Computed values

LDA gives the (100) facet of Zn2CdSSe2 (space group I-4m2) (4.0-Å-thick slab) (remark: doubtful: it includes the strain energy of another functional's geometry) a surface formation energy of 0.52 J m⁻².

HSE06 gives the (110) surface of Mn2Fe3Pt2Ni3 (space group P4mm) (7.3 Å film) (remark: not the ground state; doubtful: it includes the strain energy of another functional's geometry) a surface formation energy of 1.79 J m⁻².

SevenNet-0 (machine-learned potential) gives the (001) facet of CaAs2 (space group Pnma) (10.4-Å-thick slab) a surface formation energy of 0.51 J m⁻².

HISS predicts that the (101) facet of Sn4NiPd (space group P4/mmm) (11.0-Å-thick slab) (remark: doubtful: it includes the strain energy of another functional's geometry) has a surface formation energy of 0.66 J m⁻².

PET-MAD-S 1.6 (machine-learned potential) gives the (11-20) surface of Au2CuSn3 (space group P6322) (3.7 Å film) (remark: doubtful) a surface formation energy of 0.58 J m⁻².

PET-MAD-S 1.6 (machine-learned potential) predicts that the (110) facet of SnIn2Ag8 (space group C2/m) (8.1-Å-thick slab) has a surface formation energy of 0.88 J m⁻².

r2SCAN gives the (110) facet of AlAuScLi (space group F-43m) (4.5-Å-thick slab) a surface formation energy of 1.31 J m⁻².

HSE12 gives the (001) facet of Cu5CoY6 (space group Immm) (14.4-Å-thick slab) (remark: doubtful: it includes the strain energy of another functional's geometry) a surface formation energy of 1.12 J m⁻².

LDA gives the (100) surface of CaPdCuGa2 (space group I-4m2) (8.5 Å film) a surface formation energy of 1.18 J m⁻².

HSE06 predicts that the (11-20) surface of TaVMoC2 (space group R3m) (6.0 Å film) (remark: doubtful: it includes the strain energy of another functional's geometry) has a surface formation energy of 3.26 J m⁻².

PET-OMat-S (machine-learned potential) predicts that the (001) facet of GaKH2 (space group Cmcm) (18.0-Å-thick slab) has a surface formation energy of 0.45 J m⁻².

PBEsol gives the (110) surface of SrScCuSSe2 (space group Cmcm) (3.7 Å film) a surface formation energy of 0.77 J m⁻².

optB86b-vdW predicts that the (010) facet of ZnHgCdSe3 (space group Cm) (10.5-Å-thick slab) (remark: doubtful: it includes the strain energy of another functional's geometry) has a surface formation energy of 0.40 J m⁻².

PBEsol predicts that the (010) facet of Sn2In2Cu (space group C2/c) (11.5-Å-thick slab) has a surface formation energy of 0.43 J m⁻².

HSE06 gives the (10-10) facet of Al2W3Ti3 (space group R32) (6.1-Å-thick slab) (remark: doubtful: it includes the strain energy of another functional's geometry) a surface formation energy of 2.45 J m⁻².

r2SCAN gives the (101) surface of Zr4PdAg (space group P4/mmm) (12.6 Å film) a surface formation energy of 1.97 J m⁻².

HSE06 gives the (010) facet of BiSc5 (space group Cmmm) (13.9-Å-thick slab) (remark: doubtful: it includes the strain energy of another functional's geometry) a surface formation energy of 1.49 J m⁻².

PET-MAD-S 1.6 (machine-learned potential) gives the (11-20) facet of RbBrF2 (space group R-3m) (4.6-Å-thick slab) a surface formation energy of 0.16 J m⁻².

r2SCAN gives the (11-20) surface of CdS (space group R3m) (6.2 Å film) a surface formation energy of 0.47 J m⁻².

LDA gives the (100) facet of Cu2Y3 (space group Cmmm) (4.4-Å-thick slab) (remark: doubtful: it includes the strain energy of another functional's geometry) a surface formation energy of 1.23 J m⁻².

LDA gives the (110) surface of Y5Au4Al (space group P4/mmm) (7.5 Å film) a surface formation energy of 1.42 J m⁻².

MS-B86bl predicts that the (100) facet of NiPtCoFe (space group I-4m2) (3.7-Å-thick slab) (remark: doubtful: it includes the strain energy of another functional's geometry) has a surface formation energy of 2.31 J m⁻².

PET-OMAD-S (machine-learned potential) gives the (100) facet of AlAuCa (space group P4/nmm) (19.3-Å-thick slab) a surface formation energy of 0.95 J m⁻².

MACE-MPA-0 (machine-learned potential) gives the (100) facet of Ge2Te2S (space group Cmc21) (7.7-Å-thick slab) a surface formation energy of 0.18 J m⁻².

HSE06 gives the (11-20) facet of Ga5Sr (space group P6/mmm) (4.6-Å-thick slab) (remark: doubtful: it includes the strain energy of another functional's geometry) a surface formation energy of 0.59 J m⁻².

BEEF-vdW predicts that the (110) facet of CuRuNb (space group I4mm) (11.4-Å-thick slab) (remark: doubtful: it includes the strain energy of another functional's geometry) has a surface formation energy of 1.99 J m⁻².

HSE06 gives the (001) surface of V2Pd5 (space group C2/c) (10.4 Å film) (remark: doubtful: it includes the strain energy of another functional's geometry) a surface formation energy of 1.58 J m⁻².

r2SCAN+SOC gives the (110) facet of Zn2AgSc (space group F-43m) (9.0-Å-thick slab) (remark: doubtful: it includes the strain energy of another functional's geometry) a surface formation energy of 1.24 J m⁻².

r2SCAN gives the (010) surface of CuInSTe (space group Cc) (12.4 Å film) a surface formation energy of 0.39 J m⁻².

PBEsol predicts that the (111) facet of L12 Rh3Ta (13.3-Å-thick slab) has a surface formation energy of 2.76 J m⁻².

PBEsol+D3 gives the (001) surface of CsAuTeSe2 (space group C2/c) (14.5 Å film) (remark: doubtful: it includes the strain energy of another functional's geometry) a surface formation energy of 0.27 J m⁻².

r2SCAN gives the (010) facet of Ca5SrO6 (space group C2/m) (10.3-Å-thick slab) a surface formation energy of 1.73 J m⁻².